| crystal | space group | method | bulk modulus [GPa] |
|---|---|---|---|
| C₄H₁₂AlF₅N₁₀ | Fdd2 | r2SCAN+rVV10 | 36 |
| MnRe2O8 | C2/m | r2SCAN+U+rVV10 | 23 |
| Zn2Al2S5 | P21 | r²SCAN | 47 |
| gillespite-type BaCrSi₄O₁₀ | - | r2SCAN+U | 91 |
| La₄CoO₈ | C2/c | r2SCAN+U | 114 |
| Nb2Cr3Si | P63/mmc | r²SCAN | 240 |
| Ba3ZrIr2O9 | P63/mmc | r²SCAN | 153 |
| MoGe₂ (molybdenum digermanide) | P6₂22 | r²SCAN | 177 |
| Ca₃MgMnO₆ | R3̄c | r2SCAN+U | 133 |
| Ni₂Sb₃Te | Pm | r²SCAN | 92 |
| Hf₂Ti₃C₄ | C2/m | r²SCAN | 203 |
| Zr6MnSb2 | P-62m | r²SCAN | 107 |
| CuMg(SeO3)2 | C2/m | r²SCAN | 59 |
| Ba3Al2F12 | Pnnm | r²SCAN | 66 |
| SrSc₂(SeO₃)₄ | P1̄ | r²SCAN | 46 |
| Hf3Ta2Ga3 | P63/mcm | r²SCAN | 155 |